Calculated properties

With HSE06 hybrid DFT, we obtain for Bi2Ge3S3Te3 [R3m] (remark: doubtful: it includes the strain energy of another functional's geometry) a formation energy of -0.09 eV per atom.

Calculations on ZrNb6C2N5 [#44] with DFT (PBEsol) yield a formation energy of -1.11 eV per atom.

With SevenNet-0 (machine-learned potential), we obtain for CaOF [#12] a formation energy of -2.91 eV per atom.

With vdW-DF-cx, we obtain for Bi2Sn3As6 [#160] (remark: doubtful: it includes the strain energy of another functional's geometry) a formation energy of -0.05 eV per atom.

Calculations on HgPbSe2 [#115] with PET-OMat-S (machine-learned potential) yield a formation energy of -0.28 eV per atom.

With r2SCAN meta-GGA, we obtain for Au2AgSn [P4/mmm] a formation energy of -0.04 eV per atom.

With HSE06 hybrid DFT, we obtain for Nb8Re [#139] a formation energy of -0.12 eV per atom.

With HSE06 hybrid DFT, we obtain for NbTiMoTe6 [P3m1] (remark: doubtful: it includes the strain energy of another functional's geometry) a formation energy of -0.50 eV per atom.

Calculations on Al4N2PSb [#38] with PET-MAD-S 1.6 (machine-learned potential) (remark: doubtful: it relaxed to a cell whose proportions differ from the given one's by over 8%) yield a formation energy of -0.58 eV per atom.

With OFR2, we obtain for Ni3Ag2CuSn2 [Pm] (remark: doubtful: it includes the strain energy of another functional's geometry) a formation energy of 0.04 eV per atom.

Calculations on Nb5CrN6 [C2/m] with r2SCAN meta-GGA (remark: not the ground state; doubtful: it includes the strain energy of another functional's geometry) yield a formation energy of -1.09 eV per atom.

Calculations on MnS2 [P-3m1] with HSE06 hybrid DFT (remark: doubtful: it includes the strain energy of another functional's geometry) yield a formation energy of -0.49 eV per atom. Experimentally, MnS2 (hauserite, Pa-3) has a formation enthalpy of -223.8 kJ/mol (298.15 K).

With r2SCAN+SOC, we obtain for Zr4Ta4SiGe3 [Pm] a formation energy of -0.73 eV per atom.

With WC, we obtain for Ag4InBi [#216] a formation energy of 0.02 eV per atom.

Calculations on AgNi2SbTe4 [#121] with r2SCAN meta-GGA yield a formation energy of -0.04 eV per atom.

With GAM, we obtain for Ag6In2SnSb [#187] a formation energy of 0.15 eV per atom.

With HSE06 hybrid DFT, we obtain for SrRuFeO6 [#163] (remark: doubtful: it includes the strain energy of another functional's geometry) a formation energy of -1.45 eV per atom.

With rev-vdW-DF2, we obtain for ReWTe4 [#164] a formation energy of 0.09 eV per atom.

With DFT (PBEsol), we obtain for YPd2Al3 [#191] a formation energy of -0.87 eV per atom.

Calculations on Si2H2Cl4 [P21/c] with DFT-LDA yield a formation energy of -1.02 eV per atom.

With SCAN+rVV10, we obtain for Bi2In2Sb2Se9 [#12] a formation energy of -0.38 eV per atom.

With DFT-LDA, we obtain for Co2NiGa [#123] a formation energy of -0.15 eV per atom.

With optB86b-vdW, we obtain for AgAuO2 [#63] (remark: doubtful: it includes the strain energy of another functional's geometry) a formation energy of -0.09 eV per atom.

Calculations on TaTi2O6 [#149] with r2SCAN meta-GGA yield a formation energy of -3.16 eV per atom.

Calculations on SnGe5 [#11] with DFT (PBEsol) yield a formation energy of 0.03 eV per atom.

With optB86b-vdW, we obtain for Mn3Se4 [#227] (remark: not the ground state; doubtful: it includes the strain energy of another functional's geometry) a formation energy of -0.33 eV per atom.

Calculations on HfFe4Zr [F-43m] with DFT (PBEsol) yield a formation energy of -0.34 eV per atom.

With MACE-MPA-0 (machine-learned potential), we obtain for ScYO3 [#148] a formation energy of -3.61 eV per atom.

Calculations on V2AuAl [#139] with DFT (PBEsol) yield a formation energy of -0.28 eV per atom.

Calculations on In2Si5 [#166] with PET-OMat-S (machine-learned potential) yield a formation energy of 0.40 eV per atom.

Calculations on Pb2SO [Pmma] with SCAN (remark: doubtful: it includes the strain energy of another functional's geometry) yield a formation energy of -0.70 eV per atom.

Calculations on ZrTi5AlP2 [Amm2] with r2SCAN meta-GGA yield a formation energy of -0.76 eV per atom.